According to r²SCAN, ordered Sc₀.₃₇₅In₀.₃₇₅Al₀.₂₅N (P2/m, #10) (uniaxial strain ∥ [010]: -3%) has a wavenumber of the lowest-lying optical phonon at the Brillouin zone centre (negative if imaginary) of -26.57 1/cm, an ε_∞ (isotropic average) of 7.492 and an isotropically averaged refractive index n(λ → ∞) of 2.737.
According to PET-MAD-S 1.6 (machine-learned potential), ZrNbAl₃Ga (R3m, #160) has a compression modulus of 130 GPa.